Simulation summary

- ordered Hg₀.₂₅Zn₀.₇₅S₀.₅Te₀.₅ (P3m1, trigonal), -2% biaxial strain in the (0001) plane: DFT (PBEsol) elastic strain energy 7.172 meV atom⁻¹, avg. in-plane stress (+ = tension) -2.238 GPa
- ordered Mg₀.₅Zn₀.₅Al₂O₄ (F4̄3m, cubic), +3.6% biaxial strain in the (001) plane: DFT (PBEsol) elastic strain energy 18.66 meV atom⁻¹, avg. in-plane stress (+ = tension) 8.456 GPa
- ordered MoS₀.₂₅Se₁.₇₅ (Cm, monoclinic), -0.8% uniaxial strain along [010]: PET-OMat-S+D3(BJ) (machine-learned potential) elastic strain energy 0.616 meV atom⁻¹, σ (uniaxial, tension positive) -1.303 GPa
- MoGeSi (I4mm, tetragonal), +2.4% biaxial strain in the (001) plane: DFT-LDA elastic strain energy 21.46 meV atom⁻¹, avg. in-plane stress (+ = tension) 10.14 GPa
- ordered Mg₀.₂Hg₀.₆Zn₀.₂Te (Imm2, orthorhombic), +1.5% biaxial strain in the (100) plane, other dimensions held: PET-OMAD-S (machine-learned potential) elastic strain energy 4.140 meV atom⁻¹, avg. in-plane stress (+ = tension) 1.292 GPa
- cubic Rb₃Bi (Fm3̄m, cubic), +1.6% uniaxial strain along [110]: r2SCAN meta-GGA elastic strain energy 0.494 meV atom⁻¹, σ (uniaxial, tension positive) 0.221 GPa
- Mg2AsI (R3m), -3% uniaxial strain along [11-20]: SCAN elastic strain energy 4.079 meV atom⁻¹, σ (uniaxial, tension positive) -1.377 GPa
- W₂TiVO₈ (Pmmm, orthorhombic), +3.6% shear strain between [010] and [001]: PET-OMat-S (machine-learned potential) (remark: doubtful: it relaxed to a cell whose proportions differ from the given one's by over 8%) elastic strain energy 1.984 meV atom⁻¹, shear stress 1.524 GPa
- K3Cl2Br (I4/mmm), +3% uniaxial strain along [110]: PBE+D3(BJ) elastic strain energy 3.382 meV atom⁻¹, σ (uniaxial, tension positive) 1.036 GPa
- ordered Al₀.₅Ga₀.₅N (P4/mmm, tetragonal), +1% uniaxial strain along [110]: PBE+D3 elastic strain energy 0.765 meV atom⁻¹, σ (uniaxial, tension positive) 2.677 GPa
- W2Mo2S5Se3 (P3m1), +3.6% biaxial strain in the (0001) plane, other dimensions held: r²SCAN+D3(BJ) elastic strain energy 39.42 meV atom⁻¹, avg. in-plane stress (+ = tension) 8.625 GPa
- Ba₂FeSnO₆ (P4/mmm, tetragonal), -1.5% uniaxial strain along [001]: PET-OMat-S (machine-learned potential) elastic strain energy 1.849 meV atom⁻¹, σ (uniaxial, tension positive) -2.847 GPa
- ordered Cd₀.₂Zn₀.₈Te (I4̄m2, tetragonal), +0.5% biaxial strain in the (001) plane: MACE-MPA-0 (machine-learned potential) elastic strain energy 0.236 meV atom⁻¹, avg. in-plane stress (+ = tension) 0.240 GPa
- HfSSe, sheet, +2.4% biaxial strain in its plane: MACE-MPA-0 (machine-learned potential) elastic strain energy 11.15 meV atom⁻¹, mean normal membrane stress (tension positive) 1.779 N/m
- romarchite (stannous oxide), +2% biaxial strain in the (001) plane: DFT-LDA elastic strain energy 7.110 meV atom⁻¹, avg. in-plane stress (+ = tension) 3.549 GPa
- BiSb3SeTe5 (R3m), +3% uniaxial strain along [1-100]: PET-MAD-S 1.6+D3(BJ) (machine-learned potential) elastic strain energy 3.879 meV atom⁻¹, σ (uniaxial, tension positive) 1.265 GPa